Calculated properties

Within HSE, tetragonal Ca4 I1 Sb1 Te2 [I4/mmm] is found to have a theoretical band gap of 1.77 eV. Within r²SCAN shifted to the HSE06 gap, orthorhombic As1 Ca1 O4 Rb1 [Cmcm] is found to have a refractive index at 589 nm for light polarized along a of 1.69, an index of refraction for b-polarized light (589 nm) of 1.73 and a c-axis refractive index at 589 nm of 1.69. monoclinic Pd8 Sb1 Si2 [C2/m] was studied in r²SCAN, where its Im ε<sub>inter</sub> at ħω = 0.5 eV equals 53, its Im ε<sub>inter</sub> at ħω = 0.75 eV equals 29, its Im ε<sub>inter</sub> at ħω = 1 eV equals 26, its Im ε<sub>inter</sub> at ħω = 1.25 eV equals 21, its Im ε<sub>inter</sub> at ħω = 1.5 eV equals 20 and its Im ε<sub>inter</sub> at ħω = 2 eV equals 17. Within r²SCAN+U, rhombohedral F6 Fe1 Sr1 [R-3m] is found to have a D<sub>calc</sub> of 4.26 g/cm3. Within r²SCAN+U, CrIrSbO6 [P42nm] is found to have an EFG tensor eigenvalue V<sub>zz</sub> for Cr of 1.51 ×10²¹ V/m², an electric field gradient asymmetry η at the chromium nucleus of 0.54, an unsigned quadrupole coupling constant (QCC) of Cr of 5.47 MHz, a highest NQR transition frequency for Cr of 2.86 MHz, an EFG tensor eigenvalue V<sub>zz</sub> for Sb of 7.47 ×10²¹ V/m² and an electric field gradient asymmetry η at the antimony nucleus of 0.22. rhombohedral Hf3 S8 Zr1 [R-3m] was studied in HSE, where its theoretical minimum direct energy gap equals 1.75 eV, its theoretical band gap including spin-orbit coupling equals 1.69 eV and its theoretical direct gap E<sub>g</sub>,dir with spin-orbit coupling included equals 1.69 eV. orthorhombic Ag1 Au2 Mg1 [Pmmn] was studied in r²SCAN, where its Im ε<sub>inter</sub> at ħω = 3 eV equals 3.7 and its Im ε<sub>inter</sub> at ħω = 5 eV equals 3.8. monoclinic Cu1 Ni1 Zr2 [Pm] was studied in r²SCAN, where its n(Zr 4d) per atom summed over filled states equals 3.2, its DOS-weighted average of E − E<sub>F</sub> over occupied Zr 4d states equals -2.12 eV, its n(Ni 3d) per atom summed over filled states equals 8.8, its DOS-weighted average of E − E<sub>F</sub> over occupied Ni 3d states equals -2.34 eV, its n(Cu 3d) per atom summed over filled states equals 9.6 and its DOS-weighted average of E − E<sub>F</sub> over occupied Cu 3d states equals -3.87 eV.